{"formula": "Sr3CaSe8", "sg": "P2", "xc": "r2SCAN meta-GGA", "volume [Å³ per atom]": 28.5}
{"formula": "orthorhombic RuAu5", "sg": "Cmmm, no. 65", "xc": "HSE06 hybrid DFT", "remark": "doubtful: the cell isn't fully relaxed", "volume [Å³ per atom]": 17.3}
{"formula": "trigonal TaSiGe", "sg": "P3_212, no. 153", "xc": "BEEF-vdW", "volume [Å³ per atom]": 15.5}
{"formula": "cubic TiFe2In", "sg": "Fm-3m, no. 225", "xc": "r2SCAN meta-GGA", "remark": "doubtful", "volume [Å³ per atom]": 15.2}
{"formula": "tetragonal TaP", "sg": "I4_1md, no. 109", "xc": "B1WC", "volume [Å³ per atom]": 15.4}
{"formula": "hexagonal LaPd2Ag3", "sg": "P6/mmm, no. 191", "xc": "HSE03+SOC", "volume [Å³ per atom]": 20.1}
{"formula": "stannite Cu2CdSnS4", "sg": "I-42m", "case": "at 3 GPa", "xc": "revPBE0", "volume [Å³ per atom]": 21.0}
{"formula": "Ag2HgSiSeTe3", "sg": "Cm", "xc": "MS-B86bl", "volume [Å³ per atom]": 30.4}
{"formula": "chalcopyrite Ga0.5Al0.5N", "xc": "DFT (PBEsol)", "volume [Å³ per atom]": 10.9}
{"formula": "monoclinic InAl7N5AsP2", "sg": "Pm, no. 6", "xc": "TM", "volume [Å³ per atom]": 14.3}
{"formula": "hexagonal Ti4CuAl5", "sg": "P-6m2, no. 187", "xc": "r2SCAN meta-GGA", "volume [Å³ per atom]": 15.8}
{"formula": "VCuNi", "sg": "P-6m2", "xc": "r2SCAN+rVV10", "volume [Å³ per atom]": 11.6}
{"formula": "rhombohedral In2Al5P3As4", "sg": "R3m, no. 160", "case": "uniaxial strain ε = -3% along [0001]", "xc": "MACE-MPA-0+D3(BJ) (machine-learned potential)", "volume [Å³ per atom]": 22.8}
{"formula": "monoclinic AsBi3P2", "sg": "Cm, no. 8", "xc": "rVV10", "volume [Å³ per atom]": 29.5}
{"formula": "hexagonal ZrTaAlC", "sg": "P6_3mc, no. 186", "xc": "r2SCAN+SOC", "volume [Å³ per atom]": 15.6}
{"formula": "Ti3MnFe2", "sg": "P4/mmm", "case": "at 8 GPa", "xc": "DFT (PBEsol)", "volume [Å³ per atom]": 12.0}